4H-silicon carbide, vacancy-mediated germanium diffusion on the silicon sublattice, path: the lowest for long-range travel within one plane, charge -2; r2SCAN (remark: a rival form or path lies close; the pair may not be bound; the supercell may bias an open shell's anisotropy; not checked against measurements); diffusion barrier at -1.5% volume change under isotropic (hydrostatic) strain 3.066 eV; diffusion barrier at +1.5% volume change under isotropic (hydrostatic) strain 3.105 eV; migration energy at -2% biaxial strain in the (001) plane 3.016 eV; migration energy at +2% biaxial strain in the (001) plane 3.168 eV; diffusion barrier for the most favourable orientation under uniaxial [100] loading, strain -1% 2.919 eV; diffusion barrier for the most favourable orientation under uniaxial [100] loading, strain +1% 3.019 eV